| Formula | Method | Shortest interfacial N–Mo bond, adsorbate N to surface Mo [Å] | Longest intra-adsorbate N-H bond length [Å] | Adsorbate N–N bond length [Å] |
|---|---|---|---|---|
| N2H4 adsorbed on Mo(321) | rev-vdW-DF2 | 2.28 | 1.04 | 1.47 |